{"formula": "thermal ALD of Mo on Mo(110) from Mo(PhMe)2, then O2, then CH3OH", "case": "doses: 10 Pa for 2 s then 100 Pa for 10 s then 100 Pa for 10 s, with 5 s purges", "xc": "a mean-field microkinetic model on optB88-vdW//rev-vdW-DF2 (worse than guessing on published processes)", "remark": "this model missed its lab check; the model has no sink for the precursor's carbon, so any that stays limits growth; saturation is unsure, as dense layers rebuild the surface; no growth of Mo; that may be false, as this functional puts deposition too far uphill; a gap in growth may be false, as a full layer can jam in the model", "net Mo loading per cycle at T = 400 °C [atoms/nm²]": 0.094}
{"formula": "MoO₂Br₂/SiH₃CH₃ thermal ALD of MoSi₂ (MoO₂Br₂ dosed first) on Si-terminated t-MoSi₂(112) (t = tetragonal)", "case": "doses: 10 Pa for 2 s then 100 Pa for 10 s, with 5 s purges", "xc": "a mean-field microkinetic model on RPBE//rev-vdW-DF2 (worse than guessing on published processes)", "remark": "this model missed its lab check; some by-products' volatility is assumed; saturation is unsure, as dense layers rebuild the surface; no growth of MoSi2, with solid SiO2 favoured; that may be false, as this functional puts deposition too far uphill; not yet steady", "net Mo loading per cycle at T = 100 °C [atoms/nm²]": 0.011, "net Si loading per cycle at T = 100 °C [atoms/nm²]": -0.0068, "net Mo loading per cycle at T = 200 °C [atoms/nm²]": 0.00, "net Si loading per cycle at T = 200 °C [atoms/nm²]": 0.00, "net Mo loading per cycle at T = 300 °C [atoms/nm²]": 0.00, "net Si loading per cycle at T = 300 °C [atoms/nm²]": 0.025}
{"formula": "thermal ALD cycle MoCl₅ → purge → Si₃H₈ → purge for Mo₃Si on the Si-terminated (110) surface of Mo₃Si", "case": "doses: 10 Pa for 2 s then 100 Pa for 10 s, with 5 s purges", "xc": "a mean-field microkinetic model on rev-vdW-DF2 (worse than guessing on published processes)", "remark": "this model missed its lab check; some by-products' volatility is assumed; no growth of Mo3Si; that may be false, as this functional puts deposition too far uphill; the amount may depend on the film's assumed reach", "net Mo loading per cycle at T = 100 °C [atoms/nm²]": 0.00, "net Si loading per cycle at T = 100 °C [atoms/nm²]": 0.00, "net Mo loading per cycle at T = 200 °C [atoms/nm²]": 0.078, "net Si loading per cycle at T = 200 °C [atoms/nm²]": 0.16}